Calculated properties

transition-state theory on RPBE//r2SCAN+rVV10 gives the reaction SiH2* → Si* + H2(g) (elimination from an adsorbed fragment; the group's H leaves with one of its own H atoms) bridging neighbouring atoms of two dimers in one row (Si and Si) on otherwise clean Si(001)-2×1 (2.36 nm² cell) (remark: not checked against measurements; the reference surface relaxed to a lower form) a log10[k(400 °C)/s⁻¹] of 0.3, a log10[k(600 °C)/s⁻¹] of 3.4, a log10[k(800 °C)/s⁻¹] of 5.3 and a log10[k(1000 °C)/s⁻¹] of 6.6.

transition-state theory on HSE06-D3(BJ)//r2SCAN+rVV10 with a ωB97M-V cluster correction gives the reaction CH3* + H* → CH4(g) (recombinative desorption) at two neighbouring rebonded atoms at a step's foot (Ge-CH3 and Ge-H) on otherwise Cl-covered Si(001)-2×1 with rebonded SB steps (4.73 nm² cell) (remark: r2SCAN+rVV10 missed its lab check on barriers; a state with two lone dangling bonds may have a lower, spin-polarized form) a log10[k(400 °C)/s⁻¹] of -7.1, a log10[k(600 °C)/s⁻¹] of -2.4, a log10[k(800 °C)/s⁻¹] of 0.5 and a log10[k(1000 °C)/s⁻¹] of 2.5.

transition-state theory on ωB97M-V//r2SCAN+rVV10 predicts that the reaction O-SiH(NMe2)2* + H2O → O-SiH(NMe2)(OH)* + HNMe2 (co-reactant's ligand exchange; following O-H* + SiH(NMe2)3 → O-SiH(NMe2)2* + HNMe2; the grafted Si is bonded to one O of the surface) on amorphous SiO2 with 4.1 OH per nm² (1.45 nm² cell) (remark: r2SCAN+rVV10 missed its lab check on barriers; a higher saddle may lie on the way; one patch of a glass that a learned potential made) has a log k (base 10, s⁻¹) referenced to the adsorbed state, T = 300 °C of 9.6 and a log k (base 10, s⁻¹) referenced to the adsorbed state, T = 400 °C of 10.1.